DFT results

Si0.5Ge0.5(100) with an Si-OH and an Ge-H end to every dimer, on alternate sides of the row, etch step (*GeH)(*Si)2Si(OH) + HF(g) → (*GeH)(*Si)SiF(OH) + *SiH (HF breaking the Si-Si back bond), at a site where one Si atom starts bonded to O at 1.66, Si at 2.35, Si at 2.37, Ge at 2.47 Å, 1.22 nm² cell
functional: r2SCAN+rVV10
remark: one random arrangement of the alloy
ΔE_ZPE for the barrier measured from the adsorbed state: -0.15 eV
ZPE correction to the transition-state energy (vs. separated reactants): -0.06 eV
zero-point energy change upon adsorption prior to reaction: 0.09 eV
zero-point energy correction to the reaction energy, from separated reactants to product: 0.03 eV

Ga vacancy near the pseudomorphic Al0.5Ga0.5N/GaN(0001) interface, 1.6 Å into the GaN from interface 2, the N face, (000-1), of GaN against Al0.5Ga0.5N, at a site bonded to 4 N
functional: HSE06
remark: one site in one model; shallow levels aren't counted; the defect moves or rebonds away from this site
preferred charge state in the p-type limit (Fermi level at the GaN VBM): 4 e
favored charge state under n-type-limit conditions, E_F = E_C of GaN: -3 e

Br adsorbed on clean Mo(211), coverage 16.5 nm⁻², reaction 1/2 Br2(g) → Br(surface), 0.97 nm² cell
functional: rev-vdW-DF2//r2SCAN+rVV10
remark: r2SCAN+rVV10 missed its lab check; a rebuilt layer, which a real surface needn't reach; r2SCAN+rVV10's magnetism here may be an artefact
average reaction energy from zero to this coverage: -1.50 eV
ΔE_r averaged over the coverage interval starting at 12.4 nm⁻² and ending at this coverage: -0.35 eV

an extra Rh atom in amorphous SiBCN with 8% H, charge +1, mean over cells
functional: HSE06 on r2SCAN geometries
remark: not checked against measurements; the glass is a bond-switching model; the guest binds to a flaw of the glass in some cells; charge or spin leaves the guest in some cells; a saddle is unconfirmed
E_m (10 Å, from lowest-energy site): 3.24 eV

a-InGaZnO4 functionalized with OH at 6.9 groups/nm², surface O atom (bonded to H and Ga, and to In of the adsorbate; donating an H bond to O; 1.5 Å below the adsorbate-free surface's top heavy atom) beside intact adsorbed In(NMe2)3, coverage 0.86 per nm²
functional: r2SCAN+rVV10
remark: one small patch, and a learned potential made the glass; the surface is metastable, as it has a lower form
O–H bond length: 0.98 Å
O–Ga bond length: 2.02 Å
distance from surface O to the bonded In atom of the adsorbate: 2.09 Å
donated H-bond length (H···O): 1.96 Å

sinoite (disilicon dinitride oxide), F–N defect pair (F(O)–N(O)), in its lowest form at each charge
functional: HSE06
remark: the supercell may bias an open shell's anisotropy; not checked against measurements
lowest principal elastic dipole moment at charge +1 and E_F = E_v (positive sign: defect expands the lattice): -0.4 eV
intermediate principal value of the elastic dipole tensor (positive = expansive) for charge state +1, Fermi level at the VBM: 1.0 eV
largest principal value of the elastic dipole tensor in charge state +1 with the Fermi level at the VBM (positive for lattice expansion): 4.5 eV

interstitial H atom in the vicinity of the a-La2O3/a-HfO2 interface, 0.7 Å into the amorphous La2O3 from interface 1, bonded to 1 O at charge +1, bonded to 1 Hf + 2 La at charge -1
functional: TASK
remark: one site in one model; not converged with the cell's size; its depth differs with its charge; the same calculation in HSE06 missed its lab check
U_eff = E(q+1) + E(q−1) − 2E(q) at q = 0: -3.63 eV

hydroxylated α-cristobalite SiO2(101) with 4.9 single silanols per nm², reaction O-H* + CrO2Cl2 → O-CrO2Cl* + HCl (first ligand exchange), 1.63 nm² cell
functional: transition-state theory on HSE06-D3(BJ)//r2SCAN+rVV10
remark: r2SCAN+rVV10 missed its lab check on barriers
log₁₀ of the first-order rate constant for reaction from the adsorbed state, in s⁻¹, at 300 °C: 5.8
log₁₀ of the first-order rate constant for reaction from the adsorbed state, in s⁻¹, at 400 °C: 6.6

clean Ru(0001), ordered monolayer of the thiol C18H38S (R-SH → RS* + ½ H2, R = octadecyl), 5.29 molecules per nm², 1 per cell
functional: rev-vdW-DF2
remark: this kind of calculation missed its lab check
height of the monolayer's topmost atom above that of the uncoated surface, excluding hydrogen atoms: 25.0 Å

α-bismuth telluride, Mn interstitial defect (Mn(i)), with the pure elements as reservoirs
functional: r2SCAN+rVV10 with HSE06 band edges
remark: a lower state may be missing; not checked against measurements
formation energy for E_F in the middle of the band gap: -0.37 eV
most stable charge state with the Fermi level at midgap: 2 e

a-La2Hf2O7, reaction Hf-O + HF → Hf-F + H-O of one molecule with one Hf-O bond, at one 2.3 Å bond picked as typical, with the attacked Hf bonded to 7 O, and the leaving O to 3 Hf and 2 La at angles of 80°, 93°, 99° and 159° to the bond
functional: rev-vdW-DF2 on r2SCAN+rVV10 geometries
remark: the same calculation in r2SCAN+rVV10 missed its lab check on reaction energies; a learned potential made the glass; other bonds change too; the search is unsure in glasses with a metal; the molecule falls apart with no barrier; the attacked bond doesn't fully break
energy of the product minus that of the free molecule plus the empty glass: 0.10 eV

amorphous gallium zinc oxide with an atomic Ga:Zn ratio of 1:5, O atom (bonded to 4 Zn; 3.85 Å from the defect) at an O vacancy holding one H (charge -1; as H on metal; the missing O was bonded to 1 Ga and 3 Zn; nearest metals Zn at 1.6 Å, Zn at 2.2 Å, Zn at 2.2 Å, Ga at 2.3 Å and Zn at 3.3 Å)
functional: r2SCAN
remark: not checked against measurements; a learned potential made the glass; it may ionize in a larger cell; metals trap two of the electrons, and in HSE06 such forms are almost never as stable as charge +1; without the cell's charged background, about 0.2 eV higher per unit of positive charge; with the core hole its sign may differ
O 1s binding energy shift in the initial-state approximation, relative to the O mean in the pristine film: -0.75 eV
initial-state O 1s core-level binding energy shift relative to the same atom in the defect-free structure: -0.71 eV